Computed values

Compound; Symmetry; System; Method; Remark; Result
bare W(110); -; "reaction HfCp(NMe2)3 → Hf(C5H5)(NMe2)2* + NMe2* (HfCp(NMe2)3 = (cyclopentadienyl)tris(dimethylamido)hafnium) at a full inhibitor layer of methanesulfonic acid (bound by MeSO3H → CH3SO3* + ½ H2; 6.1 per nm²), 1.48 nm² cell"; r²SCAN+rVV10; "not checked against measurements; a surface atom is drawn up, over an unknown barrier; from a constrained structure, not a true saddle; its electronic state is in doubt"; "transition-state level, with the zero of energy at the separated reactants 7.24 eV; E_TS − E_IS, with the adsorbed state as initial state (IS) 8.08 eV; shift of the transition-state energy by the inhibitor, inhibited less uninhibited surface, each at its best site 10.20 eV"
hydrogen-covered Si(001)-(2×1) surface, apart from the reaction site, with one antimony atom directly underneath that site; -; reaction Cl* + H* → HCl(g) (recombinative desorption) at neighbouring atoms of two dimers in one row (Si-Cl and Si-H), cell cross-section 2.36 nm² parallel to the surface; transition-state theory on HSE06-D3(BJ)//r²SCAN+rVV10; "r2SCAN+rVV10 missed its lab check on barriers; the products lie above the transition state"; "log10 of the rate coefficient for crossing the barrier, in s⁻¹, at 400 °C 0.0; log10 of the rate coefficient for crossing the barrier, in s⁻¹, at 600 °C 3.1; log10 of the rate coefficient for crossing the barrier, in s⁻¹, at 800 °C 5.1; log10 of the rate coefficient for crossing the barrier, in s⁻¹, at 1000 °C 6.4"
the gas-phase dissociative electron attachment e⁻ + WSCl → WS + Cl⁻; -; -; ωB97M-V//ωB97X-D3(BJ); "not checked against measurements; a ground state's spin is unsure"; 0 K thermochemical threshold energy 1.06 eV
SiCl2I2(ads) → SiClI2(ads) + Cl(ads) on Si-terminated tetragonal WSi2(112); -; -; r²SCAN+rVV10//rev-vdW-DF2; "not checked against measurements; an adsorbate has partly split"; reaction energy with each species adsorbed separately -0.80 eV
reaction 3/2 [RhCl(PF3)2]2(g) + 11/4 Si2H6(g) → Rh3Si4(s) + 6 PF3(g) + 3/2 SiCl2(g) + 33/4 H2(g); -; -; ωB97M(2) with measured sublimation enthalpies and rev-vdW-DF2's formation energy of the solid; the same calculation in ωB97M-V missed its lab check; ΔH(298 K) of reaction -2.97 eV
clean m-HfO2(-111); -; C atom (bonded to 4 F) of intact adsorbed CF4, surface coverage 0.76 nm⁻²; r²SCAN ΔSCF on r²SCAN+rVV10 geometries; "its lab check passed, but had no case like this; less sure, as electrons probably drifted into a level that the hole pulls down"; C 1s XPS binding energy referred to the vacuum level of the surface before adsorption and calibrated to a single measured peak 301.32 eV
hydrogen-covered GaN(000-1); -; neutral C atom on N's site, θ_H = 0.75 ML, cell area 1.05 nm²; RPBE//r²SCAN+rVV10; "r2SCAN+rVV10 missed its lab check; the polar slab has an unscreened field"; "segregation energy from the fifth atomic layer to the top atomic layer (a covered site) (negative if favourable) -0.28 eV; segregation energy from the fifth atomic layer to the top atomic layer (a threefold site) (negative if favourable) -0.42 eV; fifth-to-third atomic layer segregation energy ΔE_seg (negative when energetically favored) -0.15 eV"
α-quartz silica; P3221; Na_i defect, total spin moment of 1 μB in the 0 charge state and 0 μB in the -1 charge state, with a metastable structure in the -1 charge state; DD-r²SCAN; one charge is never the lowest (negative U); "(0/-1) charge transition level above the VBM 8.63 eV; (0/-1) charge transition level below the CBM 1.95 eV"